Computed values

According to r²SCAN+rVV10, a C atom (bonded to 2 F and C, and to Hf of the surface) of intact adsorbed hexafluorobutadiene on clean monoclinic HfO2(-111) surface (areal coverage of 0.76 per square nanometer) (remark: at best metastable, as a reacted form is lower) has a smallest bond length d(C–F) of 1.37 Å, a C-F bond length (max) of 1.46 Å, an internuclear distance of the carbon-carbon bond of 1.49 Å, a C(adsorbate)-Hf(surface) bond distance of 2.39 Å and a vertical position with respect to the top non-H surface atom prior to adsorption of 0.9 Å.
According to r²SCAN+rVV10, a C atom (bonded to 3 F and C) of intact adsorbed CF3COOH on bare Ge(100), with buckled dimers (p(2×2)) (coverage 0.78 per nm²) has a smallest bond length d(C–F) of 1.34 Å, a C-F bond length (max) of 1.35 Å, an internuclear distance of the carbon-carbon bond of 1.53 Å and a vertical position with respect to the top non-H surface atom prior to adsorption of 2.4 Å.